cubic gallium monoarsenide [F-43m], substitutional Be on the Ga site at the Ga-core vacancy-type Frank partial, b = 1/3⟨111⟩, line direction ⟨110⟩, stacking fault on (111), lowest-energy core structure found, one defect per 16.0 Å of dislocation line by r2SCAN meta-GGA (remark: not checked against measurements; includes the potential of a charged line, which depends on the cell) -> ε(+1/-1) − E_VBM,bulk at the core 0.22 eV
cubic gallium(III) antimonide [F-43m], V_Ga defect at the 30° Shockley partial with Ga core, Burgers vector 1/6⟨112⟩, line along ⟨110⟩, glide plane (111), core structure: glide set, with its core atoms paired along the line, one defect per 17.3 Å of line by r2SCAN meta-GGA (remark: not checked against measurements) -> ε(0/-1) − E_VBM in the bulk 0.06 eV, ε(-1/-2) − E_VBM in the bulk 0.15 eV, ε(-2/-3) − E_VBM in the bulk 0.28 eV